r2SCAN+rVV10 run on (0001)-oriented wurtzite Zn₀.₆₇Mg₀.₃₃O between shorted (111)-oriented gold electrodes, film: 8 cation layers, single domain, alloy ordering: zigzag minority-cation chains, electrodes: FCC Au strained to film, interfaces: abrupt (remark: the same calculation in HSE06 missed its lab check; an electrode reconstructed) finished: Φ_n (P pointing away from the interface) = 1.16 eV, φ_Bn at the interface where P points from the film into the electrode = 0.53 eV, hole barrier height for polarization directed away from the interface = 1.00 eV, Schottky barrier for holes Φ_Bp (P toward the contact) = 1.63 eV
TASK on r2SCAN+rVV10 geometries run on a shorted capacitor of polar (Pca21) Hf0.5Zr0.5O2 (001) between Ta-ended TaN(111) electrodes, 10 cation planes thick, ordered alloy, rock-salt TaN strained to fit the film, abrupt single-domain model, polarization counted from cubic fluorite (remark: the same calculation in HSE06 missed its lab check; an electrode reconstructed) finished: Φ_n (P pointing away from the interface) = 1.29 eV, φ_Bn at the interface where P points from the film into the electrode = 2.18 eV, hole barrier height for polarization directed away from the interface = 4.06 eV, Schottky barrier for holes Φ_Bp (P toward the contact) = 3.17 eV
PBEsol on r2SCAN+rVV10 geometries run on zero-bias MIM junction of FE Hf₀.₅Zr₀.₅O₂(001) (Pca2_1) with Mo(110) on both sides, 8 cation planes thick, ordered alloy, bcc Mo strained to fit the film, abrupt single-domain model, polarization counted from cubic fluorite, with Mo in place of all the outermost cations and 1 O added for each outermost cation at its top interface, polarized toward the top interface (remark: the same calculation in HSE06 missed its lab check) finished: Φ_n (P pointing away from the interface) = 1.39 eV, φ_Bn at the interface where P points from the film into the electrode = 2.00 eV, hole barrier height for polarization directed away from the interface = 2.67 eV, Schottky barrier for holes Φ_Bp (P toward the contact) = 2.05 eV
RPBE on r2SCAN+rVV10 geometries run on ferroelectric o-phase (Pca21) Hf₀.₅Zr₀.₅O₂ (001) layer between two grounded Ti-terminated TiN (111) contacts, 8 cation planes thick, ordered alloy, rock-salt TiN strained to the film, abrupt single-domain model, polarization relative to cubic fluorite, Ru in place of the metal of the electrode's first plane at the top interface, polarized away from the top interface (remark: the same calculation in HSE06 missed its lab check; the film became distorted at an interface) finished: Φ_n (P pointing away from the interface) = 1.20 eV, φ_Bn at the interface where P points from the film into the electrode = 0.30 eV, hole barrier height for polarization directed away from the interface = 2.92 eV, Schottky barrier for holes Φ_Bp (P toward the contact) = 3.81 eV
LDA on r2SCAN+rVV10 geometries run on hexagonal wurtzite Al₀.₆₇Sc₀.₃₃N(0001) slab between the Ti-terminated (111) surfaces of two TiN electrodes shorted together, 8 cation planes thick, ordered alloy with zigzag chains of the rarer cation, rock-salt TiN strained to fit the film, single domain, with Si in place of all the outermost cations at its top interface, polarized away from the top interface (remark: the same calculation in HSE06 missed its lab check; the electrode is strained by up to 5.6%; an interface reacted; carriers spilled into the film in r2SCAN+rVV10, so barriers and fields reflect a pinned band edge, not the interface) finished: Φ_n (P pointing away from the interface) = -0.47 eV, φ_Bn at the interface where P points from the film into the electrode = 1.57 eV, hole barrier height for polarization directed away from the interface = 3.46 eV, Schottky barrier for holes Φ_Bp (P toward the contact) = 1.41 eV
PBEsol on r2SCAN+rVV10 geometries run on a shorted capacitor of polar (Pca21) HfO2 (001) between Ti-ended TiN(111) electrodes, 8 cation planes thick, rock-salt TiN strained to fit the film, abrupt single-domain model, polarization counted from cubic fluorite, with 1/2 O added for each outermost cation at its top interface, polarized toward the top interface (remark: the same calculation in HSE06 missed its lab check) finished: Φ_n (P pointing away from the interface) = 0.90 eV, φ_Bn at the interface where P points from the film into the electrode = 0.78 eV, hole barrier height for polarization directed away from the interface = 3.48 eV, Schottky barrier for holes Φ_Bp (P toward the contact) = 3.59 eV
r2SCAN+rVV10 run on a shorted capacitor of wurtzite AlN (0001) between Pt(111) electrodes, 8 cation planes thick, fcc Pt strained to fit the film, abrupt single-domain model, with 1 N added for each outermost cation at its top interface, polarized toward the top interface (remark: the same calculation in HSE06 missed its lab check; an electrode reconstructed) finished: Φ_n (P pointing away from the interface) = 3.43 eV, φ_Bn at the interface where P points from the film into the electrode = 2.29 eV, hole barrier height for polarization directed away from the interface = 1.47 eV, Schottky barrier for holes Φ_Bp (P toward the contact) = 2.60 eV
r2SCAN+rVV10 run on ferroelectric o-phase (Pca21) ZrO₂ (001) layer between two grounded Ti-terminated TiN (111) contacts, 8 cation planes thick, rock-salt TiN strained to fit the film, abrupt single-domain model, polarization counted from cubic fluorite, with 1/2 N added for each outermost cation at its top interface, polarized toward the top interface (remark: the same calculation in HSE06 missed its lab check) finished: Φ_n (P pointing away from the interface) = 0.92 eV, φ_Bn at the interface where P points from the film into the electrode = 0.51 eV, hole barrier height for polarization directed away from the interface = 3.50 eV, Schottky barrier for holes Φ_Bp (P toward the contact) = 3.91 eV
HSE06 band edges on the r2SCAN+rVV10 line-up run on a shorted capacitor of polar (Pca21) Hf0.5Zr0.5O2 (001) between O-ended RuO2(100) electrodes, 8 cation planes thick, ordered alloy, rutile RuO2 strained to fit the film, abrupt single-domain model, polarization counted from cubic fluorite, with 1/2 N added for each outermost cation at its top interface, polarized toward the top interface (remark: this method missed its lab check; sensitive to spin) finished: Φ_n (P pointing away from the interface) = 4.13 eV, φ_Bn at the interface where P points from the film into the electrode = 3.78 eV, hole barrier height for polarization directed away from the interface = 1.69 eV, Schottky barrier for holes Φ_Bp (P toward the contact) = 2.05 eV
r2SCAN+rVV10 run on Ru(0001)/w-AlN(0001)/Ru(0001) junction in short circuit, 8 cation planes thick, hcp Ru strained to fit the film, abrupt single-domain model, with 1/3 H added for each outermost cation at its top interface, polarized toward the top interface (remark: the same calculation in HSE06 missed its lab check) finished: Φ_n (P pointing away from the interface) = 3.00 eV, φ_Bn at the interface where P points from the film into the electrode = 3.11 eV, hole barrier height for polarization directed away from the interface = 1.93 eV, Schottky barrier for holes Φ_Bp (P toward the contact) = 1.82 eV
RPBE on r2SCAN+rVV10 geometries run on (0001)-oriented wurtzite Al₀.₈₆B₀.₁₄N between shorted (111)-oriented iridium electrodes, film: 8 cation layers, single domain, alloy ordering: zigzag minority-cation chains, electrodes: FCC Ir strained to film, interfaces: abrupt (remark: the same calculation in HSE06 missed its lab check) finished: Φ_n (P pointing away from the interface) = 3.11 eV, φ_Bn at the interface where P points from the film into the electrode = 2.49 eV, hole barrier height for polarization directed away from the interface = 1.37 eV, Schottky barrier for holes Φ_Bp (P toward the contact) = 1.99 eV
TASK on r2SCAN+rVV10 geometries run on hexagonal wurtzite AlN(0001) slab between the Ti-terminated (111) surfaces of two TiN electrodes shorted together, 8 cation planes thick, rock-salt TiN strained to fit the film, abrupt single-domain model, with 1/3 N removed for each outermost cation at its top interface, polarized toward the top interface (remark: the same calculation in HSE06 missed its lab check; sensitive to spin) finished: Φ_n (P pointing away from the interface) = 2.73 eV, φ_Bn at the interface where P points from the film into the electrode = 2.63 eV, hole barrier height for polarization directed away from the interface = 3.28 eV, Schottky barrier for holes Φ_Bp (P toward the contact) = 3.38 eV
r2SCAN+rVV10 run on thin-film GaN(0001) capacitor (wurtzite phase, RuO₂-terminated SrRuO₃(001) electrodes, short-circuited), film of 8 cation planes, electrodes of cubic perovskite SrRuO₃ strained to match it, single polarization domain (remark: the same calculation in HSE06 missed its lab check; an electrode reconstructed; an interface reacted; in GaN, electron barriers came out too high and hole barriers too low) finished: Φ_n (P pointing away from the interface) = 1.63 eV, φ_Bn at the interface where P points from the film into the electrode = 0.41 eV, hole barrier height for polarization directed away from the interface = 0.70 eV, Schottky barrier for holes Φ_Bp (P toward the contact) = 1.93 eV
PBEsol with a finer k-mesh on r2SCAN+rVV10 geometries run on (0001)-oriented wurtzite Al₀.₆₇Sc₀.₃₃N between shorted (111)-oriented platinum electrodes, 8 cation planes thick, ordered alloy with zigzag chains of the rarer cation, fcc Pt strained to fit the film, abrupt single-domain model, with 1 N removed and 1 O added for each outermost cation at its top interface, polarized toward the top interface (remark: the same calculation in HSE06 missed its lab check; a band edge is near the Fermi level in r2SCAN+rVV10, so carriers may spill into the film) finished: Φ_n (P pointing away from the interface) = 1.27 eV, φ_Bn at the interface where P points from the film into the electrode = -0.21 eV, hole barrier height for polarization directed away from the interface = 1.07 eV, Schottky barrier for holes Φ_Bp (P toward the contact) = 2.55 eV
PBEsol with a finer k-mesh on r2SCAN+rVV10 geometries run on shorted capacitor with a tetragonal BaTiO₃ (001) ferroelectric layer (P4mm) on SrRuO₃(001) with SrO termination and under Au(001), 17-cation-plane film with TiO₂ terminations, cubic-perovskite SrRuO₃ and fcc Au matched to the film in-plane lattice, sharp interfaces, single domain, P pointing toward the bottom interface after spontaneously switching from the opposite state (remark: the same calculation in HSE06 missed its lab check; sensitive to the k-mesh; a band edge is near the Fermi level in r2SCAN+rVV10, so carriers may spill into the film) finished: Φ_n (P pointing away from the interface) = 0.19 eV, φ_Bn at the interface where P points from the film into the electrode = 0.03 eV, hole barrier height for polarization directed away from the interface = 1.64 eV, Schottky barrier for holes Φ_Bp (P toward the contact) = 1.79 eV
RPBE on r2SCAN+rVV10 geometries run on a shorted capacitor of wurtzite Al0.67Sc0.33N (0001) between Mo(110) electrodes, 8 cation planes thick, ordered alloy with zigzag chains of the rarer cation, bcc Mo strained to fit the film, abrupt single-domain model, with Sc in place of all the outermost cations at its top interface, polarized away from the top interface (remark: the same calculation in HSE06 missed its lab check; carriers spilled into the film in r2SCAN+rVV10, so barriers and fields reflect a pinned band edge, not the interface) finished: Φ_n (P pointing away from the interface) = -0.41 eV, φ_Bn at the interface where P points from the film into the electrode = 1.45 eV, hole barrier height for polarization directed away from the interface = 3.54 eV, Schottky barrier for holes Φ_Bp (P toward the contact) = 1.68 eV